With PET-MAD-S 1.6 (machine-learned potential), we obtain for Al<sub>6</sub>SbPAs<sub>4</sub> in Cm, no. 8 a formation energy referenced to the Imm2 phases of Al<sub>3</sub>PAs<sub>2</sub> and Al<sub>3</sub>SbAs<sub>2</sub> of 12.50 meV atom⁻¹.